Calculated properties

LDA run on Zr2PtGe (P21/m) finished: density of states N(E) averaged over approximately EF ± 0.2 eV = 0.788 states/eV per atom
GAM run on Mg4Pd3Au (R-3m, #166) finished: density of states N(E) averaged over approximately EF ± 0.2 eV = 0.354 states/eV per atom
HSEsol run on Pd2Ag2Al(110) (I4/mmm, #139), film 8.2 angstroms in thickness (remark: doubtful) finished: density of states N(E) averaged over approximately EF ± 0.2 eV = 0.213 states/eV per atom
HISS run on Sc2PAs(11-20) (R-3m, #166), film 9.4 angstroms in thickness finished: density of states N(E) averaged over approximately EF ± 0.2 eV = 0.151 states/eV per atom
optPBE-vdW run on Sc3CP (Cmcm, #63) finished: density of states N(E) averaged over approximately EF ± 0.2 eV = 0.850 states/eV per atom
HSE12s run on Fe5CoNi4 (P4/mmm), (110) surface, 5.2 Å film finished: density of states N(E) averaged over approximately EF ± 0.2 eV = 0.185 states/eV per atom, largest single-site spin moment (m_max) = 3.488 Bohr magnetons
GGA-PBEsol run on VMnFeGa(110) (F-43m, #216), film 6.0 angstroms in thickness (remark: doubtful) finished: density of states N(E) averaged over approximately EF ± 0.2 eV = 0.895 states/eV per atom, degree of spin polarisation around EF = -37.08 %, largest single-site spin moment (m_max) = 2.744 Bohr magnetons
GGA-PBEsol run on ZrCd(100) (P4/nmm, #129), film 9.2 angstroms in thickness finished: density of states N(E) averaged over approximately EF ± 0.2 eV = 1.012 states/eV per atom
rev-vdW-DF2 run on BaMgZn2Ga2(11-20) (P-3m1, #164), film 8.8 angstroms in thickness finished: density of states N(E) averaged over approximately EF ± 0.2 eV = 0.503 states/eV per atom
r²SCAN run on CN, (010) thin film, thickness ≈ 11 Å, Ge substituted for the outermost C finished: density of states N(E) averaged over approximately EF ± 0.2 eV = 0.161 states/eV per atom
r²SCAN run on HfAgCuIn (F-43m, #216) finished: density of states N(E) averaged over approximately EF ± 0.2 eV = 0.322 states/eV per atom, average Fermi velocity = 7.552 10⁵ m/s
GGA-PBEsol run on InGaBi2(110) (C2/m, #12), film 12.8 angstroms in thickness (remark: doubtful) finished: density of states N(E) averaged over approximately EF ± 0.2 eV = 0.410 states/eV per atom
r²SCAN run on Cu3SbTe4(100) (I-42m, #121), film 9.0 angstroms in thickness (remark: doubtful: the average over energy may be far from the value at the Fermi level itself, and can even change the other way) finished: density of states N(E) averaged over approximately EF ± 0.2 eV = 0.605 states/eV per atom
r2SCAN+SOC run on Hf3CuC(110) (Cmcm, #63), film 12.6 angstroms in thickness finished: density of states N(E) averaged over approximately EF ± 0.2 eV = 0.573 states/eV per atom
GGA-PBEsol run on TaRh8(110) (I4/mmm, #139), film 11.4 angstroms in thickness finished: density of states N(E) averaged over approximately EF ± 0.2 eV = 1.371 states/eV per atom
rMS-RPBEl run on ScHfTe4 (P2/m, #10), free-standing 2D crystal, 2-layer finished: density of states N(E) averaged over approximately EF ± 0.2 eV = 0.395 states/eV per atom
GGA-PBEsol run on Co2Se3, (0001) thin film, thickness ≈ 10 Å, Cr substituted for the outermost Co (remark: doubtful: the cells may differ in a second way, such as a distortion that only some of them made, so their differences needn't come from the stated change) finished: density of states N(E) averaged over approximately EF ± 0.2 eV = 0.587 states/eV per atom
GGA-PBEsol run on La3Ag2Ga4(010) (C2/m, #12), film 9.2 angstroms in thickness finished: density of states N(E) averaged over approximately EF ± 0.2 eV = 0.832 states/eV per atom
GGA-PBEsol run on AgAl7 (R-3m), (11-20) surface, 5.7 Å film (remark: doubtful) finished: density of states N(E) averaged over approximately EF ± 0.2 eV = 0.481 states/eV per atom
GGA-PBEsol run on Ba2AgSi(11-20) (R3m, #160), film 6.8 angstroms in thickness finished: density of states N(E) averaged over approximately EF ± 0.2 eV = 0.567 states/eV per atom
HSE12s run on Y2RhZn6(11-20) (P-3m1, #164), film 8.4 angstroms in thickness finished: density of states N(E) averaged over approximately EF ± 0.2 eV = 0.512 states/eV per atom
r2SCAN+D3(BJ) run on Mg5Rh6Sn (Cmmm), (010) surface, 6.6 Å film (remark: doubtful) finished: density of states N(E) averaged over approximately EF ± 0.2 eV = 0.670 states/eV per atom
HSE06 run on IrBi2(110) (C2/m, #12), film 7.8 angstroms in thickness finished: density of states N(E) averaged over approximately EF ± 0.2 eV = 0.441 states/eV per atom
HSE06 run on Sr5CaZn6(010) (Cmmm, #65), film 8.0 angstroms in thickness finished: density of states N(E) averaged over approximately EF ± 0.2 eV = 0.751 states/eV per atom